Calculated properties

Compound, Symmetry, Functional, Perceptual lightness L*, CIELAB red-green coordinate a*, CIELAB b*, Chroma C*
orthorhombic ordered W0.5Mo0.5C, "Imm2, orthorhombic", r2SCAN, 75, 2, -1, 2